Simulation summary

Crystal; System; Theory; Remark; Result
low quartz (SiO₂); Oᵢ, charge -1, spin 1/2, about C1 symmetry, nucleus: O with 2 Si at 1.70 to 1.82 Å, part of the defect and with the most spin; r2SCAN on HSE06 geometries; the sign means little, as η is near 1; e²qQ/h for ¹⁷O -7.37 MHz
Ag; boron hopping between interstitial positions, path: the lowest for long-range travel; RPBE; "a doubtful electronic state; the same calculation in PBEsol missed its lab check"; "pressure derivative of the migration barrier, dE_m/dP 4.3 Å³; biaxial strain sensitivity of the activation energy for migration, (111) plane, tension positive, signed minimum over orientations -99 meV/%; dE_m/dε for in-plane biaxial strain, (111) plane (ε > 0 in tension, max. over orientations) 52 meV/%; lowest (signed) strain coefficient of the migration energy among orientations, under uniaxial tension along [100] -27 meV/%; highest change in migration barrier per unit tensile strain over all orientations, uniaxial stress along [100] 45 meV/%"
low-density non-crystalline InGaZnO₄ (mass density 4.75 g/cm³); "In atom (neighbours O at 2.07, 2.08, 2.11, 2.12 and 2.22 Å; nearest metal Zn at 3.12 Å; 2.6 Å from the defect) at interstitial H (charge 0; as H on metal; nearest metals In at 2.3 Å, In at 2.5 Å, In at 2.6 Å, Ga at 2.7 Å and In at 2.8 Å)"; LAK on r2SCAN geometries; "a learned potential made the glass; the structure isn't a minimum in HSE06; the isotropic part lacks core polarization; this form is never the stable one in HSE06"; "isotropic ¹¹⁵In HFCC -102 MHz; weakest principal hyperfine coupling to the indium-115 nucleus -99.0 MHz; intermediate-magnitude principal value of the ¹¹⁵In hyperfine tensor -102 MHz; ¹¹⁵In A-tensor principal value (largest by absolute value) -106 MHz"
wurtzite GaN with 8.33% Lu on the cation sublattice; (0001) film at -3% biaxial strain, one quasi-random Ga44Lu4N48 cell, single domain; PBEsol; not checked against measurements; "elastic constant C11 351 GPa; elastic constant C12 165 GPa; elastic constant C13 117 GPa; elastic constant C33 388 GPa; elastic constant C44 73 GPa"